LMBJ gives vanadium substituting for germanium in MgAgAs-type TiPtGe (25% V substitution) (remark: doubtful: the moment doesn't fit the electron count, so bands are partly filled on this k-mesh) a net spin moment of the cell of 2.435 μB and a largest spin moment on one atom of 1.580 μB.

r2SCAN+SOC predicts that Ga substituting for Ge in SrPt4Ge12 (Im-3) (1 in 24) has a density of states within about 0.4 eV of the Fermi level of 0.455 states/eV per atom.

HSE06+D3(BJ) gives VSnSe4 (P-1) a theoretical band gap of 0.00 eV.

GGA-PBEsol gives In3BiSe (P21/m) a lowest optical phonon at the zone centre (negative if imaginary) of 20.19 cm⁻¹.

r2SCAN+SOC predicts that the tetragonal CaNi4Ge6 (001) surface (I-42m) (8.7 Å thin film) has a density of states within about 0.2 eV of the Fermi level of 0.410 states/eV per atom.

GGA-PBEsol gives orthorhombic Ti3NbCo4Cu2 (Amm2) a transverse speed of sound in a polycrystal of 3.006 km/s and an elastic Debye temperature of 427.2 K.

GGA-PBEsol gives the monoclinic RbTlCdSe2 (010) surface (C2/m) (6.6 Å thin film) an ionization energy of 4.06 eV.

r²SCAN gives BaIr2Sn2 (Fddd) a density of states within about 0.2 eV of the Fermi level of 0.557 states/eV per atom.

HSE gives a neutral potassium vacancy defect (VK) (5-fold site) in orthorhombic KAs (P212121) (32-atom cell, K-rich growth conditions) (remark: doubtful: it includes the strain energy of another functional's geometry) a formation energy of 1.68 eV.

HSE predicts that a neutral sulfur vacancy defect (VS) (next to 5 Sn and 1 Sr) in orthorhombic SrSnS2 (Pmn21) (32-atom supercell) has a mean outward shift of the defect site's first shell of neighbours of -0.114 Å and a largest shift of a host atom of 0.332 Å.

r²SCAN predicts that the (110) surface of Nb5Se4 (I4/m) (7.0 Å film) has a surface energy of 0.73 J/m2.

r²SCAN gives orthorhombic Y5ScRh3Pd3 (Imm2) a transverse speed of sound in a polycrystal of 2.154 km/s and an elastic Debye temperature of 265.3 K.